Calculations on chekhovichite (Bi2Te4O11) with DFT-HSE06 yield a magnetization M of 0.0 μB/atom.
Calculations on PtGe2 (Cmce) with DFT-r2SCAN yield a magnetization M of 0.0 μB/atom.
With DFT-r2SCAN, we obtain for Al6Ni5 (P-3m1) a magnetization M of 0.0 μB/atom.
Calculations on PbCuDy (P6_3mc) with DFT-PBEsol yield a density of 11.12 g/cc, an energy relative to the most stable decomposition products of 14 meV atom⁻¹ and a N(EF) of 0.14 per eV per atom.
With DFT-HSE06, we obtain for chalcopyrite silver gallium sulfide a calculated smallest direct gap of 2.29 eV. In the lab, AgGaS2 (I-42d) shows a band gap of 2.6 eV (chalcopyrite, direct, approximate).
Calculations on the (013) surface of Sc2SbS (Pnma) (slab: large) with DFT-r2SCAN yield an O adsorption energy (r2SCAN) of -2.731 eV.
With DFT-r2SCAN, we obtain for Pt2RhBa6 (Pnnm) a density of 5.62 g/cc, an energy relative to the most stable decomposition products of 15 meV atom⁻¹, an E_coh of 3.76 eV per atom and a N(EF) of 0.59 per eV per atom.
With DFT-r2SCAN, we obtain for a (0001) slab of ZnNaGe (P-6m2) a surface formation energy of 0.4 J/m^2.
With DFT-r2SCAN, we obtain for CaGa2S4 (Cccm) a bulk elastic modulus of 44 GPa.
Calculations on a (3 1 1) slab of GaCuPd3 (Cmmm) with DFT-r2SCAN yield a work function φ of 4.7 eV.
Calculations on a (3 1 -1) slab of Zr4BN2 (C2/m) (slab: large) with DFT-r2SCAN yield a H adsorption energy (r2SCAN) of -1.08 eV.
With DFT-r2SCAN, we obtain for Hf2PbO5 (Pmmn) a formation energy from the elements of -3.0 eV per atom.